First-principles data

[transition-state theory on HSE06-D3(BJ)//r²SCAN+rVV10] a-HfO2 (6.7 OH/nm²), reaction O-H* + HfCp(OMe)3 → O-Hf(C5H5)(OMe)2* + MeOH (HfCp(OMe)3 = (cyclopentadienyl)trimethoxohafnium) at a full inhibitor layer of acetic acid (bound by AcOH + OH* → C2H3O2* + H2O; 6.7 per nm²), less one molecule per cell,, A = 1.19 nm², P = 10 Pa (remark: not checked against measurements; a spectator ligand has slipped on or left its metal; an unconfirmed saddle; one patch of a glass that a learned potential made; other bonds change too; with estimated vibrations): log10 of the net rate per site in s⁻¹, ignoring competing reactions (150 °C) = -8.4, log10 of the net rate per site in s⁻¹, ignoring competing reactions (250 °C) = -8.2, log10 of the net rate per site in s⁻¹, ignoring competing reactions (350 °C) = -8.1